DFT results

- Ba6RhP2Br3 (C2/m): r2SCAN+rVV10 m$_e$* 1.80 m0